Computed values

compound; symmetry; case; observed; method; theoretical bandgap energy [eV]
lead diselenide (PbSe2); I4/mcm, No. 140; ε = +1.5% along [100], all other strain components zero; -; optB88-vdW; 0.00
Cl6NaRbTe; P312, No. 149; -1.2% strain applied along the [1-100] axis; -; HSE06; 3.95
As4Mo2TaW; Amm2, No. 38; -; -; HSEsol+SOC; 0.00
InTm2; P6_3/mmc, No. 194; -; -; HISS; 0.00
In3GaB2Sb6; P3m1; -; -; LDA; 0.00
Ag6F8Sr; R-3, No. 148; +3% strain applied along the [1-100] axis; -; RS-DDH; 3.29
yttrium platinum borocarbide (YPt2B2C); I4/mmm, No. 139; -; band gap 0 eV (LuNi2B2C type, a metal, no gap); HSE06; 0.00
LiGaO2; R-3m; -; LiGaO2 (Pna21): band gap 5.2 eV; HSE06; 4.39
BaSrHf2O6; R3; +0.75% shear strain between [0001] and [11-20]; -; r²SCAN; 5.11
AlPtSc; P-62m, No. 189; cell parameters taken from ScPtGa; -; r²SCAN; 0.00
Pb4Se2SnTe3; R3m, No. 160; -4.5% biaxial strain in (0001), no Poisson relaxation; -; HSE06; 0.00
CsF6RbSn2; Amm2, No. 38; -; -; DD-r2SCANH; 4.82